Computed values

Q: What does r2SCAN with a full core hole give for an O atom (of a hydroxyl; neighbours Ga at 2.09 Å (which has 5 O), In at 2.23 Å (5 O), In at 2.35 Å (6 O); H at 1.007 Å; 1.01 Å from the defect) at interstitial H (charge +1; as a hydroxyl; nearest metals Ga at 2.3 Å, In at 2.4 Å, In at 2.6 Å, Ga at 2.7 Å and In at 2.9 Å) in amorphous indium gallium oxide with an atomic In:Ga ratio of 1:2 (broadening = 1 eV, energy calibrated to expt. ZnO peak) (remark: such values missed their lab check; a learned potential made the glass)?
A: The onset energy of the oxygen K-edge NEXAFS spectrum at the 0.25 Mb level is 533.10 eV, the O K-edge XAS centroid (528–548 eV) is 539.57 eV, the O K-edge XANES peak energy (peak 1 of 3) is 534.3 eV, the photon energy of O K-edge absorption peak 2 of 3 is 536.5 eV and the hν at O K-edge XAS peak 3 of 3 is 540.1 eV.

Q: What does r2SCAN with half a core hole give for an O atom (of a hydroxyl; neighbours Ga at 1.94 Å (which has 5 O), Ga at 1.95 Å (5 O); H at 0.969 Å; 0.97 Å from the defect) at interstitial H (charge +1; as a hydroxyl; nearest metals Ga at 2.5 Å, Ga at 2.6 Å, Ga at 2.6 Å, Ga at 3.1 Å and Ga at 3.2 Å) in amorphous InGaZnO_x (In/Ga/Zn molar ratio 1/4/1) (broadening = 1 eV, energy calibrated to expt. ZnO peak) (remark: such values missed their lab check; a learned potential made the glass)?
A: The onset energy of the oxygen K-edge NEXAFS spectrum at the 0.25 Mb level is 533.74 eV, the O K-edge XAS centroid (528–548 eV) is 540.77 eV, the O K-edge XANES peak energy (peak 1 of 3) is 537.2 eV, the photon energy of O K-edge absorption peak 2 of 3 is 542.1 eV and the hν at O K-edge XAS peak 3 of 3 is 543.9 eV.

Task: estimate the r2SCAN with a full core hole result for the O atom (of those within 4 Å) whose 1s level changes most at an O vacancy (charge +2) in amorphous indium zinc oxide with an atomic In:Zn ratio of 1:3 (remark: such values missed their lab check; a learned potential made the glass; some sites include a lasting rearrangement of the glass).
Answer: O K-edge onset for O bonded to 4 Zn (σ = 0.25 Mb, 1 eV broadening, calibrated to expt. ZnO peak, avg. of 8 sites) 531.59 eV, site-averaged O K-edge XANES centroid (34 sites, range 528–548 eV, broadening 1 eV, aligned to the experimental ZnO peak) 538.46 eV, O K-edge absorption centroid (528–548 eV, 1 eV broadening, calibrated to the measured ZnO peak, minimum over 34 sites) 537.49 eV, center of gravity of the O K-edge absorption spectrum between 528 and 548 eV (broadened by 1 eV, calibrated against the measured peak of ZnO, highest of 34 sites) 539.15 eV, 1σ(E$_{centroid}$) for O K-edge XAS over 34 sites 0.31 eV and mean O K-edge absorption centroid energy of the 8 O atoms bonded to 2 In and 2 Zn (window 528–548 eV, broadening 1 eV, energy scale calibrated to the measured peak of ZnO) 538.25 eV

Task: estimate the r2SCAN with a full core hole result for an O atom (neighbours Ga at 1.74 Å (which has 3 O), Zn at 1.95 Å (4 O), Zn at 2.00 Å (4 O); 3.03 Å from the defect) at an O vacancy (charge +2; the missing O was bonded to 1 In, 1 Ga and 1 Zn; nearest metals Zn at 2.2 Å, Ga at 2.5 Å, In at 2.7 Å, Ga at 3.2 Å and In at 3.4 Å) in a-InGaZnO$_{4}$ cooled at a rate of 3 × 10¹² K/s (broadening = 1 eV, energy calibrated to expt. ZnO peak) (remark: such values missed their lab check; a learned potential made the glass).
Answer: onset energy of the oxygen K-edge NEXAFS spectrum at the 0.25 Mb level 531.15 eV, O K-edge XAS centroid (528–548 eV) 538.70 eV, O K-edge XANES peak energy (peak 1 of 4) 533.0 eV, photon energy of O K-edge absorption peak 2 of 4 534.9 eV, hν at O K-edge XAS peak 3 of 4 537.1 eV and oxygen K-edge absorption peak energy (4th of 4 peaks) 543.2 eV

Q: What does r2SCAN with a full core hole give for an O atom (neighbours Zn at 1.86 Å (which has 4 O), In at 2.09 Å (5 O), In at 2.09 Å (6 O)) in amorphous indium zinc oxide with an atomic In:Zn ratio of 2:1 (quenched structure 6, no defects, broadening of 1 eV, energy axis shifted so the ZnO peak matches experiment) (remark: such values missed their lab check; a learned potential made the glass)?
A: The onset energy of the oxygen K-edge NEXAFS spectrum at the 0.25 Mb level is 531.26 eV, the O K-edge XAS centroid (528–548 eV) is 538.61 eV, the O K-edge XANES peak energy (peak 1 of 4) is 534.3 eV, the photon energy of O K-edge absorption peak 2 of 4 is 537.9 eV, the hν at O K-edge XAS peak 3 of 4 is 540.0 eV and the oxygen K-edge absorption peak energy (4th of 4 peaks) is 544.2 eV.

Task: estimate the LAK with a full core hole on r2SCAN geometries result for an O atom (neighbours In at 2.10 Å (which has 6 O), In at 2.19 Å (6 O), In at 2.34 Å (6 O), In at 2.38 Å (6 O)) in amorphous In-Ga oxide (In:Ga = 2:1) (defect-free, quenched sample 7, 1 eV broadening, energy scale calibrated to ZnO's measured peak) (remark: such values missed their lab check; a learned potential made the glass).
Answer: onset energy of the oxygen K-edge NEXAFS spectrum at the 0.25 Mb level 531.37 eV, O K-edge XAS centroid (528–548 eV) 537.75 eV, O K-edge XANES peak energy (peak 1 of 3) 533.9 eV, photon energy of O K-edge absorption peak 2 of 3 536.8 eV and hν at O K-edge XAS peak 3 of 3 539.6 eV

Task: estimate the LAK with a full core hole on r2SCAN geometries result for an O atom (neighbours Ga at 1.90 Å (which has 4 O), Ga at 1.93 Å (4 O), Ga at 1.98 Å (5 O); 2.38 Å from the defect) at an O vacancy (charge 0; the missing O was bonded to 3 Ga; nearest metals Ga at 1.5 Å, Ga at 1.6 Å, Ga at 2.4 Å, In at 3.4 Å and Ga at 3.4 Å) in amorphous In-Ga oxide (In:Ga = 1:1) (1 eV broadening, energy scale calibrated to ZnO's measured peak) (remark: such values missed their lab check; a learned potential made the glass).
Answer: onset energy of the oxygen K-edge NEXAFS spectrum at the 0.25 Mb level 532.53 eV, O K-edge XAS centroid (528–548 eV) 538.39 eV and energy position E$_{max}$ of the only O K-edge XAS maximum 535.7 eV